Simulation summary

A neutral vacancy on the silicon sublattice (site 1 of 2) in GeSi₂N₄ (Cc) (28-atom supercell, referenced to the pure elements) was studied in SevenNet-0 (machine-learned potential), where its defect formation enthalpy ΔH_f equals 10.36 eV. A neutral Mg interstitial in hcp Mg (P63/mmc) (36-atom cell, from the pure elements) was studied in r2SCAN meta-GGA (remark: doubtful: it includes the strain energy of another functional's geometry), where its defect formation enthalpy ΔH_f equals 2.58 eV. A neutral titanium-on-barium antisite in Ba₂SnTiO₆ (Amm2) (30-atom supercell, referenced to the pure elements) was studied in AM05 (remark: doubtful: it includes the strain energy of another functional's geometry), where its defect formation enthalpy ΔH_f equals 3.58 eV. A neutral silicon-on-germanium antisite (site 2 of 2) in ordered Si₀.₅Ge₂.₅N₄ (I4̄) (28-atom supercell, referenced to the pure elements) was studied in r2SCAN meta-GGA (remark: doubtful: it includes the strain energy of another functional's geometry), where its defect formation enthalpy ΔH_f equals -2.59 eV. Within DFT (PBEsol), a neutral magnesium-on-indium antisite in MgIn₂ (C2/m) (supercell of 27 atoms, under indium-rich conditions) is found to have a defect formation enthalpy ΔH_f of 0.17 eV. A neutral niobium interstitial in NbPt₂Si₃ (Pmc2₁) (24-atom supercell, referenced to the pure elements) was studied in DFT-LDA (remark: doubtful), where its defect formation enthalpy ΔH_f equals 2.70 eV. A neutral Cu vacancy in Cu (Fm-3m) (27-atom cell, from the pure elements) was studied in r2SCAN meta-GGA (remark: doubtful: it includes the strain energy of another functional's geometry), where its defect formation enthalpy ΔH_f equals 1.17 eV. Experimentally, Cu (Fm-3m) has a vacancy formation energy of 1.29 eV (activation enthalpy, monovacancy). A neutral phosphorus-on-gallium antisite in InGaAlP₃ (P3m1) (24-atom supercell, referenced to the pure elements) was studied in DFT (PBE), where its defect formation enthalpy ΔH_f equals 2.44 eV. Within MACE-MPA-0 (machine-learned potential), a neutral vacancy on the selenium sublattice (next to 2 Nb and 1 W) in a sheet of NbWS₂Se₂ (36-atom supercell, referenced to the pure elements) is found to have a defect formation enthalpy ΔH_f of 2.20 eV. A neutral vacancy on the titanium sublattice in CsTiF₃ (Pm3̄m) (40-atom supercell, referenced to the pure elements) was studied in PET-OMat-S (machine-learned potential), where its defect formation enthalpy ΔH_f equals -2.56 eV. Within PET-MAD-S 1.6 (machine-learned potential), a neutral vacancy on the silver sublattice (site 2 of 3) in MgAg₂ (C2/m) (supercell of 36 atoms, under silver-rich conditions) is found to have a defect formation enthalpy ΔH_f of 0.96 eV. A neutral vacancy on the indium sublattice in zinc-blende indium antimonide (supercell of 32 atoms, under indium-rich conditions) was studied in DFT (PBEsol), where its defect formation enthalpy ΔH_f equals 2.32 eV.